Task: estimate the rSCAN result for orthorhombic Zr₂CoNi₂PdGe₃ (No. 38) (remark: doubtful: it includes the strain energy of another functional's geometry).
Answer: ΔE_mix vs. Amm2 Zr₂CoPd₃Ge₃ and Amm2 Zr₂CoNi₃Ge₃ -9.151 meV per atom